Simulation summary

* amorphous In-Ga oxide (In:Ga = 2:1), O atom (bonded to 3 In and 1 Ga at 2.08 to 2.17 Å), defect-free, quenched sample 6: HSE06 on r²SCAN geometries (remark: such values missed their lab check; a learned potential made the glass) ¹⁷O quadrupole coupling constant (C_Q) 0.82 MHz
* wurtzite GaN (P63mc), B on Ga's site next to interstitial F, charge 0, C1 but nearly Cs symmetry, local vibrational mode: the 7th highest of 7, in a phonon gap: r²SCAN (remark: its lab check passed, but had no case like this) harmonic frequency 374 cm^-1, harmonic vibrational frequency with the defect's ¹¹B replaced by ¹⁰B 375 cm^-1, harmonic vibrational frequency with one ¹⁴N atom 2.00 Å from the defect's F replaced by ¹⁵N 370 cm^-1
* IrAl (Pm-3m), V migration by the vacancy mechanism, on Al's site, paired with a vacancy of Al: PBEsol on r²SCAN geometries (remark: the same calculation in r2SCAN missed its lab check) extrinsic diffusion activation energy (fixed vacancy concentration) 3.34 eV
* diamond cubic Si (Fd-3m, cubic), complex formed by substitutional As and interstitial Cl, μ<sub>tot</sub>(q = +2) = 0 μB, μ<sub>tot</sub>(q = +1) = 1 μB: HSE06 (remark: one charge is never the lowest (negative U); the pair isn't bound at some charges; such values missed their lab check) reorganisation energy λ for q = +2, starting at the q = +1 equilibrium geometry 0.27 eV, S (q = +2, from the q = +1 geometry) 10, effective phonon energy at charge +2, +2/+1 configuration coordinate 26 meV, reorganisation energy λ for q = +1, starting at the q = +2 equilibrium geometry 0.16 eV, S (q = +1, from the q = +2 geometry) 8.5, effective phonon energy at charge +1, +2/+1 configuration coordinate 19 meV
* Al<sub>8</sub>SbAs<sub>7</sub> (F-43m, cubic), substitutional Nb impurity at the Al site, ordered alloy, 16e site, CN = 4 (As), mean bond 2.48 Å, Nb at -0.73 eV and Al at -0.4 eV relative to their elemental phases, under the growth that favours the defect most: r²SCAN with HSE06 band edges (remark: the defect may not keep this charge in a larger cell; not checked against measurements) energy of formation for net charge -2 with the electron chemical potential at the VBM 6.58 eV
* substitutional V on the Ti site in amorphous Ti<sub>38</sub>B<sub>25</sub>N<sub>37</sub>, averaged over sites: r²SCAN (remark: a learned potential made the glass) net Bader charge of V 1.39 e, V Bader volume 9.5 Å^3, on-site magnetic moment of V 0.8 Bohr magnetons, nearest-neighbor distance of V 2.00 angstrom
* amorphous ternary oxide containing gallium and zinc in a mole ratio of 1 to 5, Zn atom (bonded to 4 O; 2.98 Å from the defect) at interstitial H (charge -1; as a hydroxyl; nearest metals Zn at 2.4 Å, Zn at 2.5 Å, Zn at 2.6 Å, Zn at 2.6 Å and Zn at 2.8 Å): r²SCAN (remark: not checked against measurements; a learned potential made the glass; it may ionize in a larger cell; metals trap two of the electrons, and in HSE06 such forms are almost never as stable as charge +1; includes a lasting rearrangement of the glass; without the cell's charged background, about 0.2 eV higher per unit of positive charge; with the core hole its sign may differ) initial-state ΔBE(Zn 1s) vs. the Zn mean in the defect-free film 0.47 eV, Zn 1s binding energy shift in the initial-state approximation, relative to the same atom without the defect 0.14 eV
* amorphous ternary oxide containing indium and zinc in a mole ratio of 5 to 1, interstitial H (charge 0; as H on metal; nearest metals Zn at 1.9 Å, Zn at 2.8 Å, Zn at 3.0 Å, In at 3.0 Å and In at 3.1 Å): HSE06 (remark: not checked against measurements; a learned potential made the glass) negative-U indicator E(q) − [E(q+1) + E(q−1)]/2, positive if this form is never stable, counting only the hydride at -1 1.87 eV
* periclase (MgO), complex formed by a substitutional Na impurity at the Mg site and a substitutional Ti impurity at the Mg site, charge -1, spin 1, about C2v symmetry, nucleus: Ti with 6 O at 2.13 to 2.20 Å, part of the defect and with the most spin: HSE06 ∫(ρ↑ − ρ↓) dV over the atom's Voronoi cell 1.679 electrons, s contribution to the site's PAW-sphere spin magnetisation 0.009 electrons, spin-up minus spin-down p occupation in the atom's PAW sphere 0.011 electrons, d-orbital spin population in the atom's PAW sphere 1.588 electrons
* gas-phase ion-pair formation e⁻ + Pt(OH)(Me-amd) → Pt(OH)⁻ + Me-amd⁺ (rearranged) + e⁻, Me-amd: N,N'-dimethylacetamidinato: r²SCAN-D4//ωB97X-D3(BJ) (remark: not checked against measurements) thermodynamic threshold energy at 0 K 10.33 eV
* gaseous GaEt, name: ethylgallium: binary-encounter-Bethe (BEB) theory on G0W0 levels//ωB97X-D3(BJ) (remark: not checked against measurements) 8 eV total electron ionisation (EI) cross-section 0.0934 Å², 10 eV total electron ionisation (EI) cross-section 0.643 Å², 12 eV total electron ionisation (EI) cross-section 1.13 Å², 15 eV total electron ionisation (EI) cross-section 2.37 Å², 20 eV total electron ionisation (EI) cross-section 4.64 Å², 30 eV total electron ionisation (EI) cross-section 7.58 Å²
* single Co adatom on Mo(110) with 0.25 ML Cr substituted into the top layer: transition-state theory on PBEsol (remark: not checked against measurements; the program warned about an electronic state; functionals disagree on its spin; the added element's arrangement is assumed) hopping rate per path in the easiest direction at 25 °C 0.056 s⁻¹, hopping rate per path in the easiest direction at 100 °C 30 s⁻¹, hopping rate per path in the easiest direction at 250 °C 40000 s⁻¹, hopping rate per path in the easiest direction at 400 °C 2.1e+06 s⁻¹
* amorphous Al<sub>2</sub>O<sub>3</sub>/amorphous In<sub>3</sub>GaZn<sub>2</sub>O<sub>8</sub> heterostructure, O atom (bonded to 1 Zn at 1.90 Å and 2 In at 1.99 to 2.08 Å; 2.9 Å from the defect's centre; 1.5 Å into the amorphous In3GaZn2O8 from the interface) at an O vacancy with added 2 H (charge +4; 2.3 Å into the amorphous In3GaZn2O8 from the interface) in a stack: r²SCAN ΔSCF on HSE06 geometries (remark: atoms' shifts narrowly missed their lab check; one small model of the interface; includes a wider rearrangement of the stack; an unsure alignment; the passivant doesn't stay bonded at the defect; the defect has rebonded away from its first site) core-level shift (CLS) of O 1s from its mean binding energy inside the pristine (defect-free) amorphous In<sub>3</sub>GaZn<sub>2</sub>O<sub>8</sub> -0.02 eV
* anatase TiO<sub>2</sub> (I4<sub>1</sub>/amd, tetragonal), substitutional Sc impurity at the Ti site, μ<sub>tot</sub>(q = 0) = 1 μB, μ<sub>tot</sub>(q = -1) = 0 μB: DD-r²SCAN (remark: the same atoms are lower as another defect; the host also self-traps holes; such values missed their lab check) vertical optical ionization energy, hole to the valence band, initial charge state 0 2.49 eV
* rutile SnO<sub>2</sub>, complex formed by a substitutional Zn impurity at the Sn site and an O vacancy, charge +1, spin 1/2, about Cs symmetry, nucleus: Sn with 6 O at 1.99 to 2.17 Å, 2.17 Å from the atom with the most spin: PBEsol on HSE06 geometries ∫(ρ↑ − ρ↓) dV over the atom's Voronoi cell -0.006 electrons
* monoclinic As<sub>2</sub>Se<sub>3</sub> (P2<sub>1</sub>/c, monoclinic), substitutional Nb impurity at the As site, 4e position, CN = 3 (Se), average neighbour distance 2.43 Å: DD-RSH-CAM zero-phonon line for electron capture in charge state +1 1.28 eV, relaxation energy E<sub>rel</sub> (electron capture, initial charge +1) 0.29 eV, ⟨ħω⟩ (e⁻ capture, initial q = +1) 19 meV, classical ΔE<sub>b</sub> for nonradiative electron capture at charge +1 0.86 eV, PL peak position for radiative electron capture by the +1 charge state 0.99 eV, luminescence band width at 300 K for capture of an electron by the defect with charge +1 0.29 eV
* SiClF<sub>2</sub>(ads) → SiF<sub>2</sub>(ads) + Cl(ads) on tetragonal MoSi<sub>2</sub>(110) (Mo/Si termination): r²SCAN+rVV10//rev-vdW-DF2 (remark: not checked against measurements) ΔE<sub>rxn</sub> (species adsorbed separately) 0.08 eV
* cubic Sc2O3 (Ia-3), Al on Sc's site, on the Sc site with 6 O neighbours at a mean 2.12 Å, net spin 0 μB at charge 0 and 1 μB at charge -1: HSE06 (remark: from an extrapolated curve; such values missed their lab check) reorganisation energy λ for q = -1, starting at the q = 0 equilibrium geometry 1.19 eV, S (q = -1, from the q = 0 geometry) 25
* amorphous-phase TiSi<sub>2</sub>O<sub>6</sub>, one H2O molecule, at one cell's bottleneck, in a ring of 5 Ti, 7 Si and 12 O atoms, centred 1.82 Å from the nearest atom of the undisturbed glass, closest contact H to O 2.02 Å: rev-vdW-DF2 on r²SCAN+rVV10 geometries (remark: not checked against measurements; a learned potential made the glass; one of the path's saddles is unconfirmed, so the barrier may be too low; a lower path may be missing) E<sub>TS</sub> − E<sub>gas</sub> for permeation (TS: highest point of the easiest path through the glass, gas: free-gas reference state) -0.04 eV, diffusion barrier (highest point on the lowest-barrier path through the glass, relative to the lowest-energy site) 0.91 eV
* Au interstitial in a-HfO<sub>2</sub>, q = +3, midgap Fermi level, mean over the most stable site in each supercell: r²SCAN+rVV10 on r²SCAN geometries (remark: not checked against measurements; a learned potential made the glass; the glass settled further in some cells) solution energy referenced to bulk Au 5.10 eV, dissolution energy with respect to a free Au atom 1.28 eV
* Ni2Al3 (P-3m1), D513 structure, in shear on (0001) along [-12-10], other stresses relaxed: r²SCAN (remark: the indices depend on the axes' setting, which may be turned 180° about c from the usual one) Cauchy shear stress τ under 19.2% shear deformation 15.6 GPa, Cauchy shear stress τ under 20.1% shear deformation 15.5 GPa, Cauchy shear stress τ under 21% shear deformation 14.5 GPa
* monoclinic HfO2 (P21/c), Sr on Hf's site next to Ta on Hf's site, in its lowest form at each charge: r²SCAN (remark: not checked against measurements) double acceptor level (−/2−) above E<sub>v</sub> 4.27 eV, rate of change with pressure of E<sub>T</sub> − E<sub>V</sub> for the (-1/-2) level 18 meV/GPa, rate of change with pressure of E<sub>C</sub> − E<sub>T</sub> for the (-1/-2) level -12 meV/GPa
* ZnGaInO<sub>4</sub> (P2/m, monoclinic), complex formed by a substitutional W impurity at the In site and an In vacancy, Ga and Zn ordered in rows, charge -1, spin 1/2, on the In site with 6 O at a mean 2.19 Å and the In site with 6 O at a mean 2.19 Å, about C1 symmetry, nucleus: In with 6 O at 2.09 to 2.25 Å, 3.27 Å from the atom with the most spin: r²SCAN on HSE06 geometries (remark: sensitive to the k-mesh; the isotropic part lacks core polarization) isotropic part of the ¹¹⁵In hyperfine interaction 710 MHz, b(¹¹⁵In) (A∥ = a + 2b) 7.50 MHz
* reaction of Ni(CH<sub>2</sub>CHCH<sub>2</sub>)<sub>2</sub> vapor with 7 equiv of H<sub>2</sub> gas yielding solid nickel and 6 equiv of CH<sub>4</sub> gas: optB88-vdW//rev-vdW-DF2 (remark: this method missed its lab check, putting depositions too far uphill) ΔE<sub>elec</sub> of reaction -7.27 eV, thermodynamic driving force as ΔG of reaction at 200 °C, each gas at 1 bar -5.24 eV, thermodynamic driving force as ΔG of reaction at 300 °C, each gas at 1 bar -5.04 eV, thermodynamic driving force as ΔG of reaction at 400 °C, each gas at 1 bar -4.81 eV
* RhSi (Pnma), interstitial W: RPBE on r²SCAN geometries (remark: not checked against measurements; it pushes an atom of Rh off its site) solution energy of W relative to bulk W 4.35 eV
* P on Si's site with added H near the interface of pseudomorphic Si0.5Ge0.5 on Si(001), 3.4 Å from interface 1 on the Si side: HSE06 (remark: one site in one model; one charge is only metastable; the passivant doesn't stay bonded at the defect; this method missed its lab check) thermodynamic charge transition level ε(+2/+1) referenced to the Si<sub>0.5</sub>Ge<sub>0.5</sub> valence band maximum -0.05 eV
* single Bi atom adsorbed at a close-packed step of Nb(110): r²SCAN+rVV10 (remark: the program warned about an electronic state; the slab's magnetism may be an artefact) adatom energy at the step bottom relative to the terrace -0.868 eV
* hydroxylated monoclinic ZrO2(-111), with 4.5 bridging OH per nm², N atom (bonded to 2 C and Hf; one of 2 alike) of intact adsorbed Hf(NEtMe)4, coverage 0.75 per nm²: PBEsol ΔSCF on r²SCAN+rVV10 geometries (remark: not checked against measurements; at best metastable, as a reacted form is lower; a bond of the surface opens) N 1s core-level shift relative to N bonded to 2 C and one Hf in gas-phase Hf(NEtMe)4 -0.90 eV
* a-InGaZnO (In:Ga:Zn = 2:3:1), O atom (neighbours Ga at 1.80 Å (which has 4 O), In at 2.09 Å (5 O), In at 2.15 Å (5 O); 3.24 Å from the defect) at an O vacancy (charge +2; the missing O was bonded to 2 Ga and 1 Zn; nearest metals Ga at 1.7 Å, Ga at 2.3 Å, Zn at 2.5 Å, Ga at 3.4 Å and Zn at 3.7 Å): r²SCAN (remark: not checked against measurements; a learned potential made the glass; includes a lasting rearrangement of the glass; without the cell's charged background, about 0.2 eV higher per unit of positive charge; with the core hole its sign may differ) initial-state ΔBE(O 1s) vs. the O mean in the defect-free film 0.12 eV, O 1s binding energy shift in the initial-state approximation, relative to the same atom without the defect -0.64 eV
* amorphous In-Ga oxide (In:Ga = 1:2), In atom (with a share of the trapped electrons; neighbours O at 2.11, 2.22, 2.31 and 2.45 Å; nearest metal Ga at 2.69 Å; 3.39 Å from the defect) at interstitial H (charge -1; as a hydroxyl; nearest metals Ga at 2.4 Å, Ga at 2.5 Å, Ga at 2.7 Å, Ga at 2.8 Å and In at 3.2 Å): r²SCAN (remark: such values missed their lab check, which had only other elements; a learned potential made the glass; it may ionize in a larger cell; metals trap two of the electrons, and in HSE06 such forms are almost never as stable as charge +1) ¹¹⁵In quadrupolar coupling constant C_Q -424 MHz, EFG asymmetry parameter η 0.17
* NH<sub>2</sub>/NH-terminated β-Si<sub>3</sub>N<sub>4</sub>(0001) (6.0 NH<sub>2</sub>/nm², 6.0 NH/nm²), etch step (*N)SiF3 + Cl2(g) → *NCl + SiClF3(g) (Cl2 breaking the last Si-N back bond; once the site has reacted with 2 HF; the site also has a dative bond), A<sub>cell</sub> = 1.50 nm²: rev-vdW-DF2//r²SCAN+rVV10 (remark: r2SCAN+rVV10 missed its lab check on barriers; a higher saddle may lie on the way; a lower path may exist; other bonds change too; the by-product is still bonded; the reference surface relaxed to a lower form) transition-state energy relative to the adsorbed products 1.24 eV
* α-Al2O3 (R-3c), Hf on Al's site next to Mg on Al's site, charge 0: r²SCAN (remark: such values missed their lab check, which had only other elements) initial-state shift in Al 2p core-electron binding energy (ΔCEBE) from its perfect-crystal value, for a single atom 2.7 Å from the defect center -0.14 eV, initial-state shift in Al 2p core-electron binding energy (ΔCEBE) from its perfect-crystal value, for a single atom 2.9 Å from the defect center 0.12 eV, mean initial-state Al 2p binding energy shift of 2 atoms at 3.6 Å from the defect centre, relative to the pristine crystal -0.14 eV